At the r2SCAN level, the (101) surface of InAsTe3 (P21/c) shows a surface energy σ of 0.1 J m⁻².
At the r²SCAN+rVV10 level, the (1 0 -1) face of monoclinic Sc2Se2S (C2/m) shows a surface energy σ of 0.6 J m⁻².
According to LDA, the (1 1 1) face of cubic Ti2MoIr (Fm-3m) has a surface energy σ of 3.2 J m⁻².
At the r2SCAN level, the (1 0 3) face of orthorhombic BaNi5B2 (Immm) (no spin) shows a surface energy σ of 1.3 J m⁻².
According to r2SCAN, the (1 1 2) face of orthorhombic Ca3Pd4As4 (Pmmm) has a surface energy σ of 0.8 J m⁻².
At the r2SCAN level, the (1 0 2) face of L10 PtZn shows a surface energy σ of 1.7 J m⁻².
According to PBEsol, the (1 5 1) face of orthorhombic Hf2CuSi4 (Cmcm) has a surface energy σ of 2.0 J m⁻².
At the r2SCAN level, the (1 0 2) face of tetragonal Ir5Pt (P4/mmm) shows a surface energy σ of 2.6 J m⁻².
At the r²SCAN+rVV10 level, the (1 0 1) face of orthorhombic Rb2TiO3 (rubidium metatitanate) (Cmcm) shows a surface energy σ of 0.6 J m⁻².
At the r2SCAN level, the (0 1 1) face of orthorhombic Na2NiCrF7 (Imma) (remark: may be polar) shows a surface energy σ of 1.0 J m⁻².
According to r²SCAN+rVV10, the (1 1 0) face of monoclinic Sc3ZrO (Cm) has a surface energy σ of 1.7 J m⁻².
At the r2SCAN level, the (11-21) face of hexagonal Sc6As2S (P-62m) shows a surface energy σ of 1.1 J m⁻².